At the r2SCAN+D3(BJ) level, hafnium titanium silicide (HfTiSi) (R3m, No. 160) shows a volume of 19 Å³/atom.